DFT results

- rhombohedral AsCr3Cu2S8 (No. 166), neutral hydrogen in an interstitial position (H_i), 28-atom cell: HSE06 net spin magnetic moment per cell 16.8 μB, max. atomic spin moment m_s 2.902 μB
- Ag2ZnSiTe4 (I-42m), Sb substituting for Si, 1 in 5: r²SCAN+D3(BJ) (remark: doubtful) net spin magnetic moment per cell 0.252 μB, max. atomic spin moment m_s 0.025 μB
- ε-InSe, rhodium substituting for indium (RhIn) (site 2 of 2), 1 in 16: LDA (remark: doubtful) net spin magnetic moment per cell 0.195 μB, max. atomic spin moment m_s 0.105 μB
- triclinic F2FeO8P2V (No. 2), neutral fluorine vacancy defect (Va_F), 28-atom cell: SCAN+rVV10 net spin magnetic moment per cell 11 μB, max. atomic spin moment m_s 4.210 μB